{"formula": "ThAs3N", "sg": "P21/m, #11", "xc": "r2SCAN+rVV10", "volume [A^3/atom]": 22.1}
{"formula": "LaMgBePN4", "sg": "P31, #144", "xc": "an estimate of Ce³⁺'s light (r2SCAN+U ΔSCF and a learned potential's force constants)", "estimated Stokes shift of the Ce³⁺ emission [eV]": 0.29, "estimated bandwidth of each component of the Ce³⁺ emission doublet at 300 K [meV]": 234}
{"formula": "Sr5O4", "sg": "C2/m, #12", "xc": "r2SCAN+rVV10", "surface energy of the most stable facet and termination [J m-2]": 0.36, "work function of the most stable termination of the lowest-energy surface [eV]": 1.91}
{"formula": "MnNi3", "sg": "P63/mmc, #194", "xc": "DFT (r2SCAN)", "average energy of a set of vacancies [eV]": 1.79}
{"formula": "Ga4Sn3Ta3S20", "sg": "P1, #1", "case": "(001) face", "xc": "DFT (r2SCAN)", "surface energy per unit area [J m-2]": 0.03}
{"formula": "ThTeS", "sg": "P-62m, #189", "xc": "DFT (r2SCAN)", "E_f [eV atom⁻¹]": -1.88}
{"formula": "Y4GaTe3", "sg": "P2/c", "case": "(121) surface", "xc": "DFT (r2SCAN)", "remark": "on (121), with the saddle 0.15 eV below the gas", "NH3 dissociation barrier starting from the gas-phase molecule at the r2SCAN level [eV]": 0.00}
{"formula": "BiNb2O6", "sg": "Pmc21", "xc": "DFT (r2SCAN)", "remark": "with spin-orbit coupling", "energy above the convex hull of competing phases [meV atom⁻¹]": 140}